First-principles data

With r²SCAN+rVV10, we obtain for tungsten mononitride (10$\bar{1}$2) [P$\bar{6}$m2]/Ba$_{2}$ZrO$_{4}$ (001) [I4/mmm], coincidence cell 2 a minimum interfacial distance of 1.91 Å and a dipole-induced potential shift at the interface of 3.46 eV.

Calculations on monolayer arsenene on NiAl(110) with r²SCAN+rVV10 (remark: the sheet didn't stay whole) yield an unrelaxed work of adhesion of 1.36 J/m^2, an interface distance d of 2.34 Å, a work function Φ of the contact of 4.90 eV and a vacuum level shift on adding the 2D layer of -0.643 eV.